Computed values

Crystal	Case	Functional	Remark	Detachment energy of one atom to an isolated adatom [eV]
a 5-atom Mg cluster on bare Si(100), with buckled dimers (p(2×2))	lowest form found, unreacted with the surface	r2SCAN+rVV10	this method missed its lab check; may include a change of the surface itself; an atom lies within the surface	-0.14